{"formula": "Ti4SnC2P", "sg": "P-6m2", "xc": "PBEsol", "density of states within about 0.4 eV of the Fermi energy [states/eV per atom]": 0.401}
{"formula": "Al1 C2 Ta1 Ti2", "sg": "P-3m1, No. 164", "case": "point defect P(C) (next to 3 Ta and 3 Ti), sublattice concentration 1/16", "xc": "SOGGA11", "density of states within about 0.4 eV of the Fermi energy [states/eV per atom]": 0.364}
{"formula": "LaSc5Al4", "sg": "P4/mmm", "xc": "r2SCAN+SOC", "density of states within about 0.4 eV of the Fermi energy [states/eV per atom]": 0.626}
{"formula": "La2 Sb2 Y1", "sg": "P4/mbm, No. 127", "case": "point defect Sn(Sb), sublattice concentration 1/16", "xc": "SG4", "density of states within about 0.4 eV of the Fermi energy [states/eV per atom]": 0.907}
{"formula": "Mo2 N4 Ru1 Ti1", "sg": "P-3m1, No. 164", "case": "point defect C(N) (next to 3 Mo and 3 Ti), sublattice concentration 1/16", "xc": "vdW-DF3-opt2", "remark": "doubtful: the cells may differ in a second way, such as a distortion that only some of them made, so their differences needn't come from the stated change", "density of states within about 0.4 eV of the Fermi energy [states/eV per atom]": 0.621}
{"formula": "Sb4 Te7 Y1", "sg": "P-3m1, No. 164", "xc": "LDA", "density of states within about 0.4 eV of the Fermi energy [states/eV per atom]": 0.383}
{"formula": "Nb3Au", "sg": "Pm-3n", "xc": "r2SCAN+SOC", "density of states within about 0.4 eV of the Fermi energy [states/eV per atom]": 1.144}
{"formula": "HfPd6In", "sg": "P4/mmm", "case": "neutral In-on-Pd antisite (next to 4 In and 8 Pd), 32-atom cell", "xc": "PBEsol+SOC", "density of states within about 0.4 eV of the Fermi energy [states/eV per atom]": 0.204}
{"formula": "Cu3 Ga1 Hf2", "sg": "Fmmm, No. 69", "case": "point defect Ag(Cu) (site 1 of 2), x_Ag = 16.7%", "xc": "M11-L", "density of states within about 0.4 eV of the Fermi energy [states/eV per atom]": 0.626}
{"formula": "Nb1 Te4 Zr1", "sg": "C2/m, No. 12", "case": "point defect Zr(Nb)^{0}, 36 atoms per supercell", "xc": "HSE06+D3(BJ)", "density of states within about 0.4 eV of the Fermi energy [states/eV per atom]": 0.408}
{"formula": "Ag1 Ca1 Pt4", "sg": "F-43m, No. 216", "case": "point defect In(Ag), sublattice concentration 1/8", "xc": "r2SCAN", "remark": "doubtful", "density of states within about 0.4 eV of the Fermi energy [states/eV per atom]": 0.483}
{"formula": "C3 Hf2 N1 V2", "sg": "C2/m, No. 12", "xc": "r2SCAN", "density of states within about 0.4 eV of the Fermi energy [states/eV per atom]": 0.357}
{"formula": "Co1 Ta2 Ti2", "sg": "I4/mmm, No. 139", "case": "point defect V(Ta)^{0}, 25 atoms per supercell", "xc": "PBEsol", "density of states within about 0.4 eV of the Fermi energy [states/eV per atom]": 1.119, "spin polarisation near the Fermi level [%]": -1.86, "net μ_spin per cell [μ_B]": 1.581, "max. atomic spin moment ms [μ_B]": 0.487}
{"formula": "In11 Ti5", "sg": "P4mm, No. 99", "case": "point defect Sn(In) (site 1 of 7), sublattice concentration 1/22", "xc": "PBEsol", "density of states within about 0.4 eV of the Fermi energy [states/eV per atom]": 0.591}
{"formula": "Pt1 Y2 Zn3", "sg": "Pmm2, No. 25", "case": "point defect Cd(Zn) (next to 2 Pt and 1 Zn), sublattice concentration 1/24", "xc": "PBEsol", "density of states within about 0.4 eV of the Fermi energy [states/eV per atom]": 0.635}
{"formula": "Al1 Sc2 Y1", "sg": "P4/mmm, No. 123", "case": "point defect Al(Y)^{0}, 32 atoms per supercell", "xc": "HSE06", "density of states within about 0.4 eV of the Fermi energy [states/eV per atom]": 0.956}
{"formula": "TaMoS2Te2", "case": "sheet", "xc": "TM", "density of states within about 0.4 eV of the Fermi energy [states/eV per atom]": 0.624}
{"formula": "Ir1 Ti4 Zr1", "sg": "C2/m, No. 12", "xc": "HISS", "density of states within about 0.4 eV of the Fermi energy [states/eV per atom]": 0.536}
{"formula": "Cd2 S1 Se5 Sn4", "sg": "Cmmm, No. 65", "xc": "HSE06", "density of states within about 0.4 eV of the Fermi energy [states/eV per atom]": 0.054}
{"formula": "cubic perovskite SrFeO3", "sg": "Pm-3m, No. 221", "case": "point defect Cr(Fe), sublattice concentration 1/7", "xc": "HSE06", "density of states within about 0.4 eV of the Fermi energy [states/eV per atom]": 0.069, "spin polarisation near the Fermi level [%]": 99.32, "net μ_spin per cell [μ_B]": 26, "max. atomic spin moment ms [μ_B]": 3.685}
{"formula": "Fe3 Ni5 Pt4", "sg": "P-4m2, No. 115", "case": "point defect Ni(Fe)^{0} (next to 6 Ni and 6 Pt), 48 atoms per supercell", "xc": "r2SCAN", "density of states within about 0.4 eV of the Fermi energy [states/eV per atom]": 0.662, "spin polarisation near the Fermi level [%]": -58.02, "net μ_spin per cell [μ_B]": 59.2, "max. atomic spin moment ms [μ_B]": 3.421}
{"formula": "Sc3In2Te6", "sg": "C2/m", "case": "Bi substituting for In, 1 in 6", "xc": "PBEsol", "density of states within about 0.4 eV of the Fermi energy [states/eV per atom]": 0.177}
{"formula": "La1 Mg1 Sn1", "sg": "I4/mmm, No. 139", "case": "point defect V(Sn)^{0}, 30 atoms per supercell", "xc": "r2SCAN", "density of states within about 0.4 eV of the Fermi energy [states/eV per atom]": 0.528}
{"formula": "Nb5 Ta1", "sg": "F-43m, No. 216", "xc": "HSE06", "density of states within about 0.4 eV of the Fermi energy [states/eV per atom]": 0.772, "isotropic shear modulus μ (Hill approximation) [GPa]": 52.72, "modulus of elasticity (Hill average) [GPa]": 144.9, "largest normal-mode wavenumber at the simulation cell's Brillouin-zone center [cm^-1]": 345.5, "mixing enthalpy (reference states: Nb and Ta, both in space group Fd-3m) [meV atom⁻¹]": -25.93, "isotropic Poisson ratio (VRH)": 0.374}